crystal	system	method	remark	log10 of the gas pressure in bar at 25 °C	log10 of the gas pressure in bar at 100 °C	log10 of the gas pressure in bar at 400 °C
an extra S atom in amorphous Ti35Si22N43	mean over cells, most stable site half filled in equilibrium with ideal triplet S2 gas	DFT (r2SCAN)	not checked against measurements; a site's energy may be too low, if the glass itself settled; a most stable site has a host atom moved to another place, and a lower one may have been missed; the glass itself settled at a site, which makes this unsure; a learned potential made the glass	-63.8	-49.0	-23.0
one helium atom introduced into the amorphous Ru$_{50}$Ta$_{50}$ structure	mean over cells, most stable site half filled in equilibrium with ideal He gas	PBEsol on rescaled r²SCAN geometries	not checked against measurements; a site's energy may be too low, if the glass itself settled; a learned potential made the glass	51.6	42.5	26.3